Computed values

Task: estimate the r2SCAN+rVV10 result for Au₅Sn₂Sb₂ in C2/m.
Answer: number of 5d electrons per gold atom in filled states 9.6, occupied Au 5d band centre relative to EF -5.02 eV, number of 5s electrons per tin atom in filled states 1.7, occupied Sn 5s band centre relative to EF -7.14 eV, number of 5p electrons per tin atom in filled states 2.6 and occupied Sn 5p band centre relative to EF -3.80 eV

Q: What does DFT (r2SCAN) give for CaIr₂P in I4₁/amd?
A: The number of 5d electrons per iridium atom in filled states is 8.1, the occupied Ir 5d band centre relative to EF is -3.13 eV, the number of 3p electrons per phosphorus atom in filled states is 3.6 and the occupied P 3p band centre relative to EF is -5.61 eV.

Task: estimate the DFT (r2SCAN) result for Na₃Y(CO₃)₃ in Ama2.
Answer: number of 4d electrons per yttrium atom in filled states 1.1, VBM-referenced center of mass of the occupied Y 4d partial DOS -3.62 eV, number of 2p electrons per carbon atom in filled states 1.4, VBM-referenced center of mass of the occupied C 2p partial DOS -5.78 eV, number of 2p electrons per oxygen atom in filled states 4.8 and VBM-referenced center of mass of the occupied O 2p partial DOS -2.95 eV

Task: estimate the DFT (r2SCAN) result for Th₂IrAs₂ in P6₃/mmc.
Answer: number of 6d electrons per thorium atom in filled states 2.6, occupied Th 6d band centre relative to EF -2.94 eV, number of 5f electrons per thorium atom in filled states 0.6, occupied Th 5f band centre relative to EF -1.99 eV, number of 5d electrons per iridium atom in filled states 7.9 and occupied Ir 5d band centre relative to EF -2.93 eV

Task: estimate the DFT (r2SCAN) result for Fe2TaGa in Fm-3m.
Answer: number of 4p electrons per gallium atom in filled states 2.7 and occupied Ga 4p band centre relative to EF -3.55 eV

Task: estimate the DFT (r2SCAN) result for TmWO4Cl in P-1.
Answer: number of 3p electrons per chlorine atom in filled states 5.5 and VBM-referenced center of mass of the occupied Cl 3p partial DOS -1.04 eV

Q: What does DFT (r2SCAN) give for La₆CoAg₂ in P2₁/c?
A: The number of 4d electrons per silver atom in filled states is 9.7 and the occupied Ag 4d band centre relative to EF is -5.17 eV.

Q: What does DFT (r2SCAN) give for NiPdBi₂ in P3̄m1?
A: The number of 6p electrons per bismuth atom in filled states is 3.2 and the occupied Bi 6p band centre relative to EF is -3.40 eV.

Q: What does r2SCAN+rVV10 give for Ba₆Rh₂AsI₃ in C2/m?
A: The number of 5p electrons per barium atom in filled states is 6.0, the VBM-referenced center of mass of the occupied Ba 5p partial DOS is -13.03 eV, the number of 4d electrons per rhodium atom in filled states is 9.2, the VBM-referenced center of mass of the occupied Rh 4d partial DOS is -0.63 eV, the number of 4s electrons per arsenic atom in filled states is 1.8 and the VBM-referenced center of mass of the occupied As 4s partial DOS is -8.61 eV.

Task: estimate the DFT (r2SCAN) result for Ba₂MgAg₄Ga₃ in P4̄m2.
Answer: number of 5p electrons per barium atom in filled states 6.0, occupied Ba 5p band centre relative to EF -13.70 eV, number of 4d electrons per silver atom in filled states 9.8, occupied Ag 4d band centre relative to EF -5.12 eV, number of 4s electrons per gallium atom in filled states 1.6 and occupied Ga 4s band centre relative to EF -6.03 eV

Task: estimate the DFT (r2SCAN) result for Yb₄Ni₆Al₂₃ in C2/m.
Answer: number of 5d electrons per ytterbium atom in filled states 2.4, occupied Yb 5d band centre relative to EF -3.05 eV, number of 4f electrons per ytterbium atom in filled states 13.7, occupied Yb 4f band centre relative to EF -0.38 eV, number of 3d electrons per nickel atom in filled states 8.9 and occupied Ni 3d band centre relative to EF -2.64 eV

Q: What does DFT (r2SCAN) give for Y₂Ni₄InGa₃ in P4̄m2?
A: The number of 5p electrons per indium atom in filled states is 2.3, the occupied In 5p band centre relative to EF is -3.40 eV, the number of 4s electrons per gallium atom in filled states is 1.2, the occupied Ga 4s band centre relative to EF is -6.85 eV, the number of 4p electrons per gallium atom in filled states is 2.5 and the occupied Ga 4p band centre relative to EF is -2.87 eV.